In2O3 in the amorphous state, O atom (of a hydroxyl; neighbours In at 2.35 Å (which has 7 O), In at 2.43 Å (5 O), In at 2.46 Å (5 O); H at 0.969 Å; 0.97 Å from the defect) at interstitial H (charge -1; as a hydroxyl; nearest metals In at 2.6 Å, In at 2.7 Å, In at 2.8 Å, In at 2.8 Å and In at 2.9 Å) by HSE06 on r²SCAN geometries (remark: such values missed their lab check; a learned potential made the glass; metals trap two of the electrons, and in HSE06 such forms are almost never as stable as charge +1; includes a lasting rearrangement of the glass) → nuclear quadrupole coupling constant C_Q of ¹⁷O -6.70 MHz, quadrupolar asymmetry 0.28
regular-density glassy SiO2 (structure created by bond switching), reaction Si-O + H2 → Si-H + H-O of one molecule with one Si-O bond, at one 1.62 Å bond picked as typical, with the attacked Si bonded to 4 O, and the leaving O to 2 Si at an angle of 127° to the bond, in the product by r²SCAN+rVV10 (remark: the glass is a bond-switching model) → attacked-Si Bader charge 3.13 e, Bader charge of the leaving oxygen -1.45 e, net Bader charge on the reacting molecule's attacking H -0.68 e, Bader charge of the transferred hydrogen 0.65 e
the gas-phase oxidative addition RhCl(CO)2 + H2S → RhH(SH)Cl(CO)2 by transition-state theory with Eckart tunneling on ωB97M-V//ωB97X-D3(BJ) (remark: this method missed its lab check on rates; overstated, as the saddle lies below the reactants; may be far slower at low pressure) → log10 of the per-collision reaction probability at 100 °C in the high-pressure limit -1.3, log10 of the per-collision reaction probability at 200 °C in the high-pressure limit -2.0, log10 of the per-collision reaction probability at 300 °C in the high-pressure limit -2.4, log10 of the per-collision reaction probability at 400 °C in the high-pressure limit -2.7
rhenium cluster containing 5 atoms, supported on tantalum(110), lowest flat-lying form by r²SCAN+rVV10 → shortest Re-Re bond length in the cluster 2.53 Å, nearest-neighbor distance to a surface Ta atom 2.44 Å, net Bader charge of the cluster -3.23 e, cluster net spin magnetic moment from Hirshfeld analysis 0.0 μ_B, cluster/support interaction energy with the isolated cluster kept at its adsorbed geometry (positive for attraction) 24.38 eV
3C-SiC (F-43m), Pd on C's site, charge +2 by HSE06 (partly with r²SCAN force constants) + T-matrix (remark: not checked against measurements; the defect's scattering is probably a little low; a charged defect's resonance can depend on the cell's size; from a small supercell, whose images affect the defect strongly) → lowest phonon resonance frequency (sharp or broad resonance) in the scattering phase shifts 2.2 THz
reaction of adsorbed H2O with adsorbed Cl to form adsorbed HCl and adsorbed OH on the Al-terminated (10-11) facet of Ni2Al3 by harmonic transition-state theory on RPBE//rev-vdW-DF2 (remark: a lower minimum lies just before the saddle) → log10 of the forward reaction rate per site in s⁻¹ at unit coverages and 200 °C 7.2, log10 of the forward reaction rate per site in s⁻¹ at unit coverages and 300 °C 8.3, log10 of the forward reaction rate per site in s⁻¹ at unit coverages and 400 °C 9.0
pristine Ru(0001) slab, band of the skeletal bend at CH bonded to two C and Ru (mixed with the skeletal bend at Ru bonded to five C and three Ru; bend of CH bonded to two C and Ru; the highest in wavenumber of 3 such; 2 modes per cell) at the reacting site after the step RuCp2 → Ru(C5H5)* + C5H5*, 1.0 nm² cell by r²SCAN+rVV10 (remark: the product may have lower forms) → participation of the named motion in the band 53 %
the reaction HCl* → Cl* + H* on Ni-terminated δ-Ni2Si(100) (axes b < a < c) precovered with 2.9 PF3 per nm², 1.05 nm² cell by r²SCAN+rVV10//rev-vdW-DF2 (remark: the same calculation in rev-vdW-DF2 missed its lab check on clean surfaces' barriers; the clean surface's value is doubtful) → transition-state destabilization relative to the clean surface, both energies referenced to the gas (positive = less stable) -0.03 eV